formula	space group	theory	result
FeMn3Nb2	P63/mmc, No. 194	DFT-r2SCAN	maximum integrated spin magnetization within an atomic sphere 2.44 Bohr magnetons; E(best non-AM order) − E(best AM order) -52 meV per magnetic atom
Mn4(C2O4)(PO4)2·2H2O	P21/c, No. 14	r2SCAN+U+rVV10	maximum integrated spin magnetization within an atomic sphere 4.22 Bohr magnetons; E(best non-AM order) − E(best AM order) -1.5 meV per magnetic atom
CsO8P2Ru	P-3, No. 147	DFT-r2SCAN	maximum integrated spin magnetization within an atomic sphere 1.49 Bohr magnetons
Co2Fe3Ir4	C2/m, No. 12	DFT-r2SCAN	maximum integrated spin magnetization within an atomic sphere 3.12 Bohr magnetons
BiVSe2	C2	DFT-r2SCAN	maximum integrated spin magnetization within an atomic sphere 1.79 Bohr magnetons; E(best non-AM order) − E(best AM order) -153 meV per magnetic atom
CuRh3V2	P2/m, No. 10	DFT-r2SCAN	maximum integrated spin magnetization within an atomic sphere 0.89 Bohr magnetons
Ag5F12Y2	C2/m, No. 12	DFT-r2SCAN	maximum integrated spin magnetization within an atomic sphere 0.44 Bohr magnetons
Mg2O6VW	P21/c, No. 14	r2SCAN+U	maximum integrated spin magnetization within an atomic sphere 1.53 Bohr magnetons; mean spin splitting ⟨ΔEs⟩ of the filled bands (topmost 1 eV) 0.050 eV; splitting between spin-up and spin-down bands averaged over the bottom 1 eV of empty states 0.077 eV; E(best non-AM order) − E(best AM order) 9.5 meV per magnetic atom